DFT results

Cu2CdSnTe2Se2 (space group Fmm2), neutral Se vacancy, Se-rich | r²SCAN+rVV10 | formation energy: 2.06 eV
Ni2SbSe2 (space group P6_3/mmc, no. 194) | r²SCAN+rVV10 | B0: 64 GPa
(103)-oriented TlAgTe2 surface (space group P4/nmm, no. 129) | r²SCAN+rVV10 | surface formation energy: 0.39 J/m2
Sc4MgPt5 (space group P4/mmm, no. 123) | r²SCAN | atomic volume: 17.3 Å^3/atom
(0001)-oriented LaVGe3 surface (space group P6_3/mmc, no. 194) | RPA, on RPBE's structures | CO adsorption energy E_ads calculated within the random-phase approximation (RPA): -1.48 eV
chalcopyrite AgAlSe2 | r²SCAN+rVV10 | magnetic moment per atom: 0.00 μB/atom
HgGa4Sb4Te (space group R3m, no. 160) | HSE06 | hole Fermi surface complexity factor (HSE06): 1.0 | hole mass mh along the lowest-mass direction with the HSE06 hybrid functional: 0.17 mₑ | HSE06 hole effective mass along the heaviest direction: 0.69 mₑ | smallest HSE06 direct gap between the top two valence bands near the band edge: 0.09 eV | assured hole complexity factor calculated with the HSE06 hybrid functional: 1.0 | assured hole density-of-states effective mass (HSE06): 0.22 mₑ
Ca3Ga3Al (space group C2/m, no. 12) | r²SCAN | atomic volume: 24.2 Å^3/atom
Hg2SnSiP4 (space group I-4, no. 82) | r²SCAN | G: 37 GPa | E-modulus: 96 GPa
BaErAgS3 (space group C2/m, no. 12) | r²SCAN | heat of formation: -1.89 eV atom⁻¹
(100)-oriented Hf3ZrO surface (space group Cm, no. 8) | r²SCAN (remark: on the Hf3Zr side of (100), with the saddle 0.72 eV below the gas) | dissociative adsorption barrier of gas-phase NH3 (r2SCAN): 0.00 eV
Na3Ba3Au2 (space group P-62m, no. 189) | r²SCAN | G: 6 GPa | E-modulus: 17 GPa
MgSi (space group P2_1/m, no. 11), Zn as a dilute alloying solute | r²SCAN | Zn solution enthalpy: -0.01 eV | zinc solution energy E_sol at saturation: 0.09 eV | misfit volume of Zn: 0.7 Å3
Bi3AsTe6 (space group Pm, no. 6) | r²SCAN | B0: 19 GPa
Sr2SnS4 (space group Ama2), (110) surface | the study of adsorption in HSE06+D4 (starting from r²SCAN+rVV10's structures) | HSE06-D4 Ead of H: 0.78 eV
CuCdAlS3 (space group C222_1, no. 20) | HSE06 | calculated direct band gap: 2.47 eV | calculated band-gap energy (incl. SOC): 2.46 eV
LiBC4N4 (space group P-43m) | r²SCAN | elongation of the crystal's equilibrium form: 1 | flatness of the minimum-surface-energy crystal shape: 1 | Wulff area ratio A_{hkl}/A_total for the dominant form: 94 % | weighted surface energy of the Wulff shape: 0.25 J/m2 | formation energy of a 5 nm nanoparticle: 0.008 eV atom⁻¹ | sphericity Ψ of the equilibrium particle shape: 0.92
Ca2SnO4 (space group Pbam), interstitial Be | r²SCAN | ΔV on adding one Be atom: 10.4 Å3 | net spin moment change of the simulation cell after inserting one beryllium atom: 0.00 μ_B
Y2CdGe2 (space group Cmmm, no. 65) | r²SCAN | atomic volume: 23.0 Å^3/atom
(041)-oriented Ti3MoRe2 surface (space group Cmmm, no. 65) | r²SCAN | vacuum work function: 3.96 eV
HoIr (space group Pm-3m, no. 221), neutral Ir monovacancy | r²SCAN (remark: 4f moments left out) | energy to create a vacancy of the most electronegative constituent: 1.27 eV | ΔM_tot per vacancy: 1.1 μ_B
In4Se5S (space group P1, no. 1) | the study of doping limits (r²SCAN, against HSE06's band edges) | n-type Fermi-level limit below EC: -0.55 eV
ferroelectric LiNbO3 (space group R3c) | TASK | calculated Eg^dir − Eg (TASK): 0.08 eV
Ra7Ca2Mn3V2O20 (space group R-3m, no. 166) | r²SCAN+U | magnetic moment per atom: 0.00 μB/atom